Computed values

* Ti(NH₂)F₃* → TiF₃* + NH₂* on N/Ti-terminated TiN(100): rev-vdW-DF2 Ti-N distance in the transition state (breaking bond) 4.31 Å, magnitude of the transition state's imaginary frequency (rigid slab) 78 cm-1, net Bader charge on the adsorbate in the transition state -0.93 e, zero-point correction to the forward barrier -0.06 eV